Simulation summary

With r²SCAN, we obtain for antimony interstitial in amorphous Ru50Zr50 (starting positions at the largest voids, after relaxation, mean over sites) (remark: a learned potential made the glass) a q_Bader(Sb) at the energy minimum of -0.79 e, a volume assigned to antimony at rest by Bader partitioning of the charge density of 24.5 Å^3, a Sb magnetic moment at the energy minimum of 0 Bohr magnetons and a separation of the antimony atom from its closest neighbor in the relaxed state of 2.71 Å.

With r²SCAN, we obtain for a Be substitutional on Ga in GaSb (charge -1, atom: Sb with 1 Be at 2.48 Å and 3 Ga at 2.65 Å, 2.5 Å from the defect) a QTAIM atomic charge of Sb in the ground state of -0.60 e and a change in Sb Bader charge relative to the perfect crystal of -0.29 e.

Calculations on a Sb substitutional on Al in Ru2Al3 (space group I4/mmm) (energetically preferred site among the inequivalent ones) with r²SCAN yield a QTAIM atomic charge q(Sb) of 0.32 e, a Sb site moment, m(Sb) of 0 Bohr magnetons, a relaxation volume ΔV_rel of 6.2 Å^3, a nearest Sb–Ru separation of 2.66 Å and a nearest Sb–Al separation of 2.86 Å.

With r²SCAN, we obtain for vacancy-assisted Sb migration in NbC (space group Fm-3m) (substitutional on the C site, paired with V_C) an antimony Bader net charge in the minimum-energy state of -0.71 e, a magnetic moment of Sb in the lowest-energy state of 0 Bohr magnetons, a relaxation volume in the lowest-energy state of 20.1 Å^3, a nearest antimony-niobium separation in the lowest-energy state of 2.53 Å and a nearest antimony-carbon separation in the lowest-energy state of 3.16 Å.